Computed values

formula	space group	system	functional	QTAIM charge of the Er atom with the defect in the 0 charge state [e]
YAl3N4	Cm	Er on Y's site, an ordered alloy	DFT (r2SCAN)	1.85